Calculated properties

When atomic Cl adsorbed on Ru/Si-terminated CsCl-type RuSi(110) precovered with 14.4 F per nm² (A = 0.97 nm²) is calculated with r2SCAN+rVV10//rev-vdW-DF2 (remark: the same calculation in rev-vdW-DF2 missed its lab check on clean surfaces; the surface itself rearranges; the layer rearranges into a lower form than its reference; an adsorbed state may be short-lived; the layer has a lower arrangement that the search missed; the search may have missed a lower arrangement of the layer; may include a further rebuilding of the surface; the layer is metastable), the adsorption energy ΔE<sub>ads</sub> (exothermic negative) is -2.12 eV.

When an N dangling bond (backed by three Ga) with added OH near the interface of Al2O3 on GaN(0001) (d = 1.3 Å into GaN, interface 2: N-polar GaN(000-1)/Al<sub>2</sub>O<sub>3</sub>) is calculated with r²SCAN (remark: one site in one model; the site was built around H, so may be tight; a lower structure may be missing; its depth differs with its charge; not checked against measurements), the OH binding energy (positive = bound) vs. the free radical, charge state 0 before and after is 2.13 eV, the binding energy of OH (positive for bound) referenced to the free OH radical, E<sub>F</sub> at the valence-band maximum of GaN is 2.13 eV, the energy to remove the bound OH as a free radical, with E<sub>F</sub> at mid-gap of GaN is 1.77 eV and the ΔE<sub>b</sub> (positive if bound) relative to a free OH radical for E<sub>F</sub> = E<sub>CBM</sub>(GaN) is 0.59 eV.

When Li impurity in TiRu (space group Pm-3m, #221) (chemical potentials bounded by the elemental phases or spontaneous vacancy formation, competing compounds not considered) is calculated with r²SCAN (remark: this method missed its lab check; this route is in doubt), the activation energy for Ru-vacancy-mediated diffusion at equilibrium under Ru-rich conditions, referenced to the most stable site is 9.14 eV and the Ti-rich equilibrium activation enthalpy of diffusion via V_Ru, with its most stable site as the zero of energy is 5.38 eV.

When the reaction IrCp(CO)2* → Ir(CO)2* + (Cp)* on Ir(211) precovered with 5.5 H per nm² (A = 1.82 nm²) is calculated with harmonic transition-state theory on RPBE//rev-vdW-DF2 (remark: the saddle is mainly another motion than the bond's breaking; may be too fast, as any rise to the separated fragments isn't counted), the common logarithm of the reaction probability per surface collision from the gas phase at 300 °C, layer blocking not included is 0.0.

When the band of the antisymmetric Ru-C stretch of C bonded to O and Ru (mixed with the skeletal bend at Ru bonded to six C and O; rock of CH3 bonded to C; the lower in wavenumber of 2 such; one mode per cell) at the reacting site after the step Ru(dmbd)(CO)3 → Ru(dmbd)(CO)2* + CO (dmbd = 2,3-dimethylbutadiene) on hydroxylated α-Al<sub>2</sub>O<sub>3</sub>(0001) slab bearing 15.3 bridging OH per square nanometer of surface (simulation cell of 1.4 nm²) is calculated with PBEsol (remark: such values missed their lab check in r2SCAN+rVV10; the product may have lower forms), the harmonic wavenumber is 453 cm⁻¹.

We ran rev-vdW-DF2 on r2SCAN+rVV10 geometries on one B atom on free-standing monolayer h-BN with a vacancy cluster of one N and its three nearest neighbours (at the landing position) (remark: bonds of the sheet break open) and found that its total spin magnetic moment is 1 Bohr magnetons.

We ran optB88-vdW//rev-vdW-DF2 on I adatom on the Ru(0001) surface with an initial F areal density of 11.8 nm⁻² (A = 1.02 nm²) (remark: the same calculation in rev-vdW-DF2 missed its lab check on clean surfaces) and found that its adsorption energy ΔE<sub>ads</sub> (exothermic negative) is -2.39 eV and its change in adsorbate binding energy from the clean surface (positive = weakened, negative = strengthened) is 1.22 eV.

When an O atom (bonded to 1 In and 3 Zn; 3.44 Å from the defect) at an O vacancy (charge +2; the missing O was bonded to 4 Zn; nearest metals Zn at 2.2 Å, Zn at 2.4 Å, Zn at 2.5 Å, Zn at 2.8 Å and Zn at 3.5 Å) in amorphous InZnO_x (In/Zn = 1/3) is calculated with r²SCAN (remark: such values missed their lab check; a learned potential made the glass; the sign means little, as η is near 1), the ¹⁷O NMR quadrupolar coupling parameter C_Q is -2.19 MHz and the asymmetry parameter η of the electric field gradient tensor is 0.99.

When the etch step (*Ge)GeBr3 + Br(g) → *Ge• + GeBr4(g) (Br• breaking the last Ge-Ge back bond; once the site has reacted with 2 HBr) on Ge(111) terminated with one H per outermost Ge atom (cell area 1.25 nm²) is calculated with HSE06-D3(BJ)//r2SCAN+rVV10 with a ωB97M-V cluster correction (remark: not checked against measurements; without the halogen atom's spin-orbit coupling), the reactant adsorption energy before reaction (negative means binding) is -0.22 eV.

We ran RPBE on W substituting for Ni at the Σ5 (210)[001] symmetric tilt grain boundary in NiAl with the CsCl structure (Γ = 1/0.73 atoms/nm²) (remark: not checked against measurements) and found that its solute segregation energy to the energetically preferred site from a substitutional site in bulk NiAl (negative if bound) is -0.21 eV.

We ran r2SCAN + T-matrix and Boltzmann transport on the As interstitial in baddeleyite-type hafnia (defects of charge +3, no scattering by free electrons or holes, mean over crystal directions) (remark: this method missed its lab check on dopants that give free carriers; the defect's scattering is probably a little low; the host's anharmonic force constants fit less well than usual) and found that its lattice heat conductivity for 1 × 10¹⁷ defects per cubic centimetre at room temperature is 13.0 W/m·K, its κ<sub>ph</sub> (T = 300 K, n<sub>def</sub> = 1 × 10¹⁸ cm⁻³) is 13.0 W/m·K, its k<sub>L</sub> (300 K, defect conc. 1e19 cm⁻³) is 12.5 W/m·K, its phonon thermal conductivity at room temperature and a defect density of 1 × 10²⁰ cm⁻³ is 9.56 W/m·K and its κ<sub>L</sub> at room temperature with 1 × 10²¹ defects/cm³ is 4.78 W/m·K.

We ran r²SCAN on the 24 In atoms in amorphous In-Ga-Zn-O (In:Ga:Zn = 2:3:1) (quenched, defect-free, sample ID 5) (remark: not checked against measurements; a learned potential made the glass) and found that its σ of the initial-state In 1s CLS over atoms is 0.22 eV, its most negative initial-state In 1s XPS chemical shift from the mean binding energy is -0.47 eV and its highest initial-state In 1s core-level shift (CLS) with respect to the atoms' mean binding energy is 0.49 eV.

We ran r²SCAN on the Ga vacancy complexed with Al substituting for Ga in GaN (gallium nitride) (M<sub>tot</sub> = 2 μ_B at q = -1, M<sub>tot</sub> = 1 μ_B at q = -2) and found that its ΔQ in the one-dimensional configuration coordinate diagram (-1/-2) is 1.35 amu^½ Å and its maximum atomic displacement between charge states -1 and -2 is 0.08 Å.

We ran r²SCAN on a Zn atom (bonded to 4 O; 3.97 Å from the defect) at an O vacancy with one H 3.7 Å away (charge -1; as H on metal; the missing O was bonded to 2 In and 2 Zn; the metals nearest to the vacant site are Zn at 1.8 Å, In at 2.0 Å, Zn at 2.3 Å, In at 2.7 Å and In at 3.4 Å) in amorphous In-Ga-Zn-O (In:Ga:Zn = 5:1:6) (remark: such values missed their lab check; a learned potential made the glass; it may ionize in a larger cell; metals trap two of the electrons, and in HSE06 such forms are almost never as stable as charge +1) and found that its zinc-67 quadrupolar coupling C_Q is -22.5 MHz and its asymmetry parameter η of the electric field gradient tensor is 0.45.

We ran r2SCAN ΔSCF on r2SCAN+rVV10 geometries on a surface O atom (bonded to H and Ga, and to Si of the adsorbate; donating an H bond to Cl; 0.2 Å below the adsorbate-free surface's top heavy atom) beside reacted SiMe3Cl (split into C3H9Si (on O) and Cl (on Ga)) on OH-terminated β-Ga<sub>2</sub>O<sub>3</sub>(010) with 5.8 terminal and 5.8 bridging hydroxyls per nm² (at a coverage of 0.73/nm²) (remark: its lab check passed, but had no case like this; other products may be lower) and found that its O 1s core ionization energy (relative to the vacuum level of the surface with no adsorbate, calibrated using one experimental peak) is 538.20 eV, its ΔBE(O 1s) vs. the substrate peak is 2.46 eV, its O 1s core-level shift excluding final-state screening, relative to the same line of the substrate is 1.51 eV and its O 1s core-level shift from the substrate line (final-state part only) is 0.95 eV.

When amorphous SiO<sub>2</sub> (densified) containing one interstitial Ga atom (q = 0, ensemble mean over amorphous models, lowest-energy site in each) is calculated with r²SCAN (remark: not checked against measurements; the glass is a bond-switching model), the solution energy relative to bulk Ga is 2.52 eV and the solution energy with a gas-phase Ga atom as reference is -0.32 eV.

We ran HSE06 on Se on Si's site next to interstitial Cl in diamond cubic Si (space group Fd-3m) (charge 0, spin 1/2, about Cs symmetry, nucleus: Si with 4 Si at 2.35 to 2.37 Å, 5.82 Å from the atom with the most spin, mean of 2 alike) (remark: probably depends on the cell's size; sensitive to the k-mesh; the isotropic part lacks core polarization) and found that its eigenvalue of A(²⁹Si) closest to zero is -20.2 MHz, its middle principal silicon-29 HFC value by magnitude is -20.4 MHz and its ²⁹Si principal hyperfine coupling constant of largest magnitude is -21.4 MHz.

We ran ωB97X-D3(BJ) on the activated complex through which SiH<sub>3</sub>I and AlH<sub>3</sub> exchange ligands in the gas phase to form SiH<sub>4</sub> and AlH<sub>2</sub>I (via the spin-singlet route) and found that its length of the developing aluminum–iodine bond is 2.60 Å and its Mayer bond order of the developing aluminum–iodine bond is 0.67.

We ran r2SCAN ΔSCF on r2SCAN+rVV10 geometries on an O atom (bonded to C and Ti; one of 2 alike) of intact adsorbed Ti(OMe)4 on uncovered (111) face of copper (at a coverage of 1.14/nm²) (remark: not checked against measurements; the hole is probably overscreened in this small cell; a charge-transfer final state, so the main line may lie higher) and found that its core-level O 1s binding-energy shift (relative to O bonded to C and Ti in gaseous Ti(OMe)4, after adding the adsorbate-free surface's work function) is -0.35 eV and its final-state (screening) part of the O 1s shift (relative to O bonded to C and Ti in gaseous Ti(OMe)4, after adding the adsorbate-free surface's work function) is -1.85 eV.

We ran ωB97M-V/SMD//B3LYP-D4 on the first transition state in the aqueous cleavage of the Si-O bond of Si(CH3)(OH)2-OSiH3 (a cluster model of a low-k organosilicate) by F⁻ (2 further explicit waters, etchant at 1 mol/L, associative path; at this point: Si-F forms) and found that its WBI of the Si–O bond to the leaving group is 0.63, its intrinsic atomic orbital (IAO) charge on the Si center is 1.81 e, its net atomic charge of the leaving O from IAO population analysis is -1.04 e and its Si-F Wiberg bond order (forming bond) is 0.21.

We ran r²SCAN on Co substituting for Al at the coincidence interface of NiAl(110) with Ta-terminated WC-type TaN(0001) (most stable site, one solute atom per 1.51 nm², matched at 13:20 surface cells, rotated by 16.1°, TaN strained by 1.5% and -0.6%) (remark: an idealized interface, with no sites tried inside the TaN) and found that its distance between the cobalt solute and its closest aluminum neighbor is 2.41 Å, its distance between the cobalt solute and its closest nickel neighbor is 2.46 Å, its distance between the cobalt solute and its closest tantalum neighbor is 2.51 Å, its Bader charge of the Co solute is -0.46 e, its Hirshfeld-partitioned magnetic moment of solute Co is 1.57 Bohr magnetons and its Voronoi volume of the Co solute is 13.1 Å^3.

We ran r²SCAN on an O atom (bonded to 3 Hf at 2.06 to 2.08 Å; 2.5 Å from the defect's centre; 3.5 Å into the monoclinic HfO2(010) from the electrode's outer plane) at an O vacancy (4.0 Å into the monoclinic HfO2(010) from the electrode's outer plane) in a stack of monoclinic HfO<sub>2</sub>(010) with molybdenum(110) top and bottom electrodes (remark: one small model of the interface) and found that its net atomic charge of O from Bader analysis of the ground state is -1.36 e and its change in the atom's electron count on creating its core hole, for bands within about 1 eV of the Fermi level is 0.00.

We ran DLPNO-CCSD(T)/CBS//B3LYP-D4 plus ωB97M-V/SMD solvation with no outer waters on the formation of [Ir(CH<sub>3</sub>N<sub>5</sub>)(OH)(H<sub>2</sub>O)<sub>4</sub>]²⁺ from [Ir(H<sub>2</sub>O)<sub>6</sub>]³⁺ and CH<sub>2</sub>N<sub>5</sub>⁻ in aqueous solution with release of H<sub>2</sub>O (ligand, in any protonation state: 5-aminotetrazolate) (remark: the same calculation in ωB97M-V/SMD missed its lab check; the method's mean absolute error on like measurements is 9.5 log units) and found that its log stability constant (log₁₀ K) at 25 °C is 21.8.

We ran r²SCAN on an O atom (bonded to 1 In and 2 Ga; 3.44 Å from the defect) at interstitial H (charge +1; as a hydroxyl; nearest metals Ga at 2.3 Å, In at 2.8 Å, Ga at 3.0 Å, Zn at 3.1 Å and Ga at 3.2 Å) in amorphous In-Ga-Zn-O (In:Ga:Zn = 1:4:1) (remark: not checked against measurements; a learned potential made the glass; includes a lasting rearrangement of the glass; without the cell's charged background, about 0.2 eV higher per unit of positive charge; with the core hole its sign may differ) and found that its initial-state O 1s core-level binding energy shift relative to the O average in the defect-free film is 0.13 eV and its initial-state O 1s core-level binding energy shift relative to the same atom in the defect-free structure is 0.03 eV.

We ran DD-RSH-CAM on Mg substituting for Ga in ordered Ga<sub>0.5</sub>Al<sub>0.5</sub>Sb (space group P-4m2, #115) (alloy with an ordered atomic arrangement) (remark: this method missed its lab check) and found that its maximum stable charge state, q<sub>max</sub> is 0.00 e and its lowest value of q among the stable charge states is -1 e.

When Sb_B next to an adsorbed H atom in freestanding single-layer h-BN is calculated with r2SCAN+rVV10 (remark: the conduction band edge is a weakly bound state; such values missed their lab check), the donor level (+/0) below E<sub>c</sub> is 4.16 eV and the acceptor level (0/−) below E<sub>c</sub> is 1.27 eV.

We ran HSE06 on S substituting for C complexed with O substituting for C in 4H-silicon carbide (most favourable atomic arrangement for each defect charge) (remark: a charge isn't stable at this strain; not checked against measurements) and found that its E<sub>form</sub>(ε<sub>biax</sub> = -2%) − E<sub>form</sub>(ε<sub>biax</sub> = 0), (001) plane, q = 0 is 943 meV.

We ran HSE06 on r2SCAN geometries on an O atom (bonded to 2 In and 2 Zn; 2.79 Å from the defect) at an O vacancy holding two H (charge 0; as two H on metals; the missing O was bonded to 2 In and 2 Zn; nearest metals In at 2.0 Å, Zn at 2.0 Å, Zn at 2.2 Å, In at 2.7 Å and Ga at 3.3 Å) in amorphous InGaZnO4 (cooled at 3 K/ps) (remark: such values missed their lab check; a learned potential made the glass) and found that its ¹⁷O NMR quadrupolar coupling parameter C_Q is 2.46 MHz.

We ran PBEsol on NbC (niobium monocarbide) (space group Fm-3m, #225) (tensile axis ∥ [110], all other σ<sub>ij</sub> = 0) (remark: past the first instability in r2SCAN) and found that its σ<sub>true</sub> at 10% tensile strain is 37.3 GPa, its σ<sub>true</sub> at 12.5% tensile strain is 42.9 GPa, its σ<sub>true</sub> at 15% tensile strain is 46.6 GPa, its σ<sub>true</sub> at 17.5% tensile strain is 48.5 GPa, its σ<sub>true</sub> at 20% tensile strain is 49.8 GPa and its σ<sub>true</sub> at 22.5% tensile strain is 51.7 GPa.

When dissolved Mg in HfN (space group Fm-3m) (rich limits set by the pure elements or spontaneous vacancies, ignoring other compounds) is calculated with RPBE on r2SCAN geometries (remark: not checked against measurements), the equilibrium activation energy for diffusion by the interstitial mechanism, relative to its most stable site (Hf-rich limit) is 10.86 eV and the equilibrium activation energy for diffusion by the interstitial mechanism, relative to its most stable site (N-rich limit) is 11.62 eV.

We ran PW6B95-D3(BJ)//ωB97X-D3(BJ) on the gas-phase insertion WH2Cp2 + SiF2 → WH(SiHF2)Cp2 (remark: the same calculation in ωB97M-V missed its lab check on transition metals' reaction enthalpies) and found that its 298 K reaction enthalpy is -196.3 kJ mol⁻¹.

When aqueous [Cr(H2PO4)2(H2O)4]⁺ (octahedral, quartet, ligand bound by 2 phosphoryl O, protonated at phosphoryl O ×4; ligand, in any protonation state: phosphate) is calculated with B3LYP-D4/C-PCM with no outer waters, the harmonic frequency of the highest-energy normal mode is 3793 cm⁻¹.